DFT (r2SCAN) gives SrCa2UN4 (Fmm2) a ρ of 6.10 g/cm^3, an E_compound − E_competing phases of 35 meV atom⁻¹ and a cohesion energy of 5.22 eV per atom.
DFT (r2SCAN) predicts that Hf2TiN2 (R-3m) has a ρ of 11.08 g/cm^3, an E_compound − E_competing phases of 76 meV atom⁻¹, a cohesion energy of 6.96 eV per atom and a Fermi-level density of states of 0.32 per eV per atom.
r2SCAN+rVV10 gives Dy2TeSe2 (Immm) a ρ of 6.44 g/cm^3 and an E_compound − E_competing phases of 12 meV atom⁻¹.
DFT (r2SCAN) gives Hg3BeSe4 (P-43m, no. 215) a ρ of 7.44 g/cm^3, an E_compound − E_competing phases of 44 meV atom⁻¹ and a cohesion energy of 2.30 eV per atom.